Computed values

Crystal; System; Functional; Remark; E_sol vs. SrO (rock salt, consumed) and HfO2 (monoclinic, released) [eV per Sr]; Vacuum-level step change ΔΔE_vac (doped minus undoped, dopant side minus opposite side) [eV]
freestanding (001)-oriented antipolar Pbca Hf0.5Zr0.5O2 thin film with a thickness of 6 cation layers; indexed on a 10.0 × 5.2 × 5.1 Å cell, Hf and Zr in alternate planes, bare, doped with 1 Sr for Hf and 1 O vacancy per 53 Å² cell, dopants in the second cation layer; LDA on r²SCAN+rVV10 geometries; "not checked against measurements; includes a lasting rearrangement of the host"; -0.285; 1.87